DFT results

orthorhombic antipolar HfO2 (space group No. 61, Pbca) containing yttrium on 3.12% and vanadium on 3.12% of its cation sites (stress-free, Hf30YVO64 SQS supercell, one configuration) was studied in HSE06 on r2SCAN+rVV10 geometries (remark: not checked against measurements), where its ΔE relative to the polar Pca2_1 phase equals -2.2 meV per formula unit.
Ge-substituted Hf0.25Zr0.75O2 (monoclinic, P21/c) with a Ge cation fraction of 3.12% (stress-free, Zr24Hf7GeO64 SQS supercell, one configuration) was studied in r2SCAN+rVV10 (remark: not checked against measurements), where its ΔE relative to the polar Pca2_1 phase equals -32.9 meV per formula unit.
monoclinic (P21/c) Hf0.5Zr0.5O2 with Y on 3.12% of the cation sites and P on 3.12% of the cation sites (stress-free, one quasi-random Hf15Zr15YPO64 cell) was studied in HSE06 on r2SCAN+rVV10 geometries (remark: not checked against measurements), where its ΔE relative to the polar Pca2_1 phase equals -52.4 meV per formula unit.
Within DFT-r2SCAN, monoclinic (P21/c) HfO2 with La on 3.12% of the cation sites and P on 3.12% of the cation sites (stress-free, one quasi-random Hf30LaPO64 cell) (remark: not checked against measurements) is found to have a ΔE relative to the polar Pca2_1 phase of -47.6 meV per formula unit.
Within DFT (LDA), the antipolar Pbca phase of ZrO2 with 6.25% cation-site V and 3.12% anion-site N substitution (stress-free, Zr30V2O62N2 SQS supercell, one configuration) (remark: not checked against measurements) is found to have a ΔE relative to the polar Pca2_1 phase of -6.3 meV per formula unit.
Within HSE06 on r2SCAN+rVV10 geometries, orthorhombic antipolar ZrO2 (space group No. 61, Pbca) containing scandium on 12.5% and tungsten on 6.25% of its cation sites (stress-free, Zr26Sc4W2O64 SQS supercell, one configuration) (remark: not checked against measurements) is found to have a ΔE relative to the polar Pca2_1 phase of 0.9 meV per formula unit.
Within DFT (LDA), monoclinic (P21/c) HfO2 with Y on 12.5% of the cation sites and Mo on 6.25% of the cation sites (stress-free, one quasi-random Hf26Y4Mo2O64 cell) (remark: not checked against measurements) is found to have a ΔE relative to the polar Pca2_1 phase of -39.3 meV per formula unit.
Within DFT-r2SCAN, non-polar orthorhombic (Pbcn) HfO2 with Y on 3.12% of the cation sites and H on 1.56% of the anion sites (stress-free, one quasi-random Hf31YO63H cell) (remark: not checked against measurements) is found to have a ΔE relative to the polar Pca2_1 phase of 31.4 meV per formula unit.
antipolar orthorhombic (Pbca) ZrO2 with Y on 3.12% of the cation sites and V on 3.12% of the cation sites (stress-free, one quasi-random Zr30YVO64 cell) was studied in HSE06 on r2SCAN+rVV10 geometries (remark: not checked against measurements), where its ΔE relative to the polar Pca2_1 phase equals 7.5 meV per formula unit.
antipolar orthorhombic HfO2 (space group Pbca) doped with Y on 6.25% of cation sites and compensating vacancies on 1.56% of O sites, dopants filling successive adjacent cation planes stacked along the polar-phase c axis (no external stress, supercell composition Hf30Y2O63) was studied in r2SCAN+rVV10 (remark: not checked against measurements), where its ΔE relative to the polar Pca2_1 phase equals -18.5 meV per formula unit.
Within r2SCAN+rVV10, the tetragonal polymorph of HfO2 (P42/nmc) with 6.25% of its cation sites taken by Sc and 3.12% by W (stress-free, Hf29Sc2WO64 SQS supercell, one configuration) (remark: this method missed its lab check) is found to have a ΔE relative to the polar Pca2_1 phase of 68.5 meV per formula unit.
tetragonal P42/nmc Hf0.25Zr0.75O2 with Mg substituting 6.25% of the cation sites and charge-compensating vacancies on 3.12% of the O sites (stress-free, Zr23Hf7Mg2O62 SQS supercell, one configuration) was studied in HSE06 on r2SCAN+rVV10 geometries (remark: the same calculation in r2SCAN+rVV10 missed its lab check), where its ΔE relative to the polar Pca2_1 phase equals -1.3 meV per formula unit.
Within r2SCAN+rVV10, Mg/W co-doped orthorhombic Pbcn Hf0.5Zr0.5O2 with 6.25% Mg and 6.25% W on the cation sites (stress-free, Hf14Zr14Mg2W2O64 SQS supercell, one configuration) (remark: not checked against measurements) is found to have a ΔE relative to the polar Pca2_1 phase of 54.8 meV per formula unit.
Within DFT-PBEsol, monoclinic (P21/c) ZrO2 where V occupies 3.12% of the cation sites and N occupies 1.56% of the anion sites (stress-free, Zr31VO63N SQS supercell, one configuration) (remark: not checked against measurements) is found to have a ΔE relative to the polar Pca2_1 phase of -52.5 meV per formula unit.
Mg/Ta co-doped orthorhombic Pbcn HfO2 with 3.12% Mg and 6.25% Ta on the cation sites (stress-free, Hf29Ta2MgO64 SQS supercell, one configuration) was studied in DFT-r2SCAN (remark: not checked against measurements), where its ΔE relative to the polar Pca2_1 phase equals 7.2 meV per formula unit.
Within HSE06 on r2SCAN+rVV10 geometries, monoclinic (P21/c) Hf0.5Zr0.5O2 where La occupies 6.25% of the cation sites and H occupies 3.12% of the anion sites (stress-free, Hf15Zr15La2O62H2 SQS supercell, one configuration) (remark: not checked against measurements) is found to have a ΔE relative to the polar Pca2_1 phase of -36.7 meV per formula unit.
tetragonal (P42/nmc) Hf0.5Zr0.5O2 with Si on 3.12% of the cation sites and uncompensated vacancies on 3.12% of the O sites (stress-free, one quasi-random Zr16Hf15SiO62 cell) was studied in r2SCAN+rVV10 (remark: this method missed its lab check), where its ΔE relative to the polar Pca2_1 phase equals 18.3 meV per formula unit.
Within DFT-PBEsol, the tetragonal polymorph of Hf0.5Zr0.5O2 (P42/nmc) with 6.25% of its cation sites taken by La and 6.25% by P (stress-free, Hf14Zr14La2P2O64 SQS supercell, one configuration) (remark: the same calculation in r2SCAN+rVV10 missed its lab check; the polar phase is strongly distorted; a more distorted form of the stress-free polar phase is lower; the tetragonal cell is distorted, and is tetragonal only on average) is found to have a ΔE relative to the polar Pca2_1 phase of -113.9 meV per formula unit.
Within DFT-r2SCAN, monoclinic ZrO2, space group P21/c, with Si on 3.12% and Ti on 3.12% of cation sites (stress-free, Zr30SiTiO64 SQS supercell, one configuration) (remark: not checked against measurements; the polar phase is strongly distorted) is found to have a ΔE relative to the polar Pca2_1 phase of -44.6 meV per formula unit.
antipolar orthorhombic (Pbca) ZrO2 with N on 3.12% of the anion sites and Cl on 3.12% of the anion sites (stress-free, Zr32O60N2Cl2 cell) was studied in DFT (LDA) (remark: not checked against measurements), where its ΔE relative to the polar Pca2_1 phase equals -13.2 meV per formula unit.
Ba/Mo co-doped orthorhombic Pbcn HfO2 with 6.25% Ba and 6.25% Mo on the cation sites (stress-free, Hf28Ba2Mo2O64 SQS supercell, one configuration) was studied in DFT-r2SCAN (remark: not checked against measurements), where its ΔE relative to the polar Pca2_1 phase equals -21.8 meV per formula unit.
Within DFT-PBEsol, Si/Ti co-doped orthorhombic Pbcn HfO2 with 6.25% Si and 6.25% Ti on the cation sites (stress-free, Hf28Si2Ti2O64 SQS supercell, one configuration) (remark: not checked against measurements; the polar phase is strongly distorted) is found to have a ΔE relative to the polar Pca2_1 phase of 15.7 meV per formula unit.
Within DFT-r2SCAN, tetragonal (P42/nmc) ZrO2 with Ca on 3.12% of the cation sites and W on 3.12% of the cation sites (stress-free, one quasi-random Zr30CaWO64 cell) (remark: the same calculation in r2SCAN+rVV10 missed its lab check) is found to have a ΔE relative to the polar Pca2_1 phase of 14.0 meV per formula unit.
t-ZrO2 (P42/nmc) co-doped on the anion sublattice with 1.56% N and 1.56% F (no external stress, supercell composition Zr32O62NF) was studied in DFT (LDA) (remark: the same calculation in r2SCAN+rVV10 missed its lab check), where its ΔE relative to the polar Pca2_1 phase equals 14.6 meV per formula unit.